First-principles data

compound, space group, method, result
C8H5NiS3Se2, #4, r2SCAN+rVV10 shifted to the HSE06 gap, refractive index n along [010] at λ = 589 nm 1.99; n(589 nm) at 15° from the a axis 2.74; RI at 589 nm (24° from the c axis) 4.92
Fe5GaP, P4/mmm, r²SCAN, total magnetic moment per atom 0.00 Bohr magnetons per atom